First-principles data

## reaction MoCp(CO)2(NO)(g) + 3/2 HCHO(g) → Mo(s) + 3/2 C2H2(g) + HCN(g) + 9/2 CO(g) + 2 H2(g)
CCSD(T) with measured sublimation enthalpies results
ΔH_r at 298 K: 3.61 eV

## the reaction 2 Ni(iPr-dad)2(g) + 3 AlH3(N(CH3)3)(g) → Ni2Al3(s) + 3 N(CH3)3(g) + 32/3 CH3CCH(g) + 19/6 H2(g) + 8 NH3(g), iPr-dad: 1,4-diisopropyl-1,4-diazabutadiene
ωB97M(2) with measured sublimation enthalpies and rev-vdW-DF2's formation energy of the solid results
remark: the same calculation in ωB97M-V missed its lab check
ΔH_r at 298 K: 14.62 eV

## reaction 5 MoCl4(g) + 29/3 SiH3CH3(g) → Mo5Si3(s) + 20/3 SiHCl3(g) + 67/6 H2(g) + 29/3 CH3(g)
ωB97M-V with measured sublimation enthalpies and rev-vdW-DF2's formation energy of the solid results
remark: this method missed its lab check
ΔH_r at 298 K: -2.02 eV

## reaction 1/2 [RhCl(PF3)2]2(g) + 1/2 chd(g) → Rh(s) + 1/2 C6H6(g) + 2 PF3(g) + HCl(g), chd: 1,3-cyclohexadiene
ωB97M(2) with measured sublimation enthalpies results
remark: the same calculation in ωB97M-V missed its lab check
ΔH_r at 298 K: 1.05 eV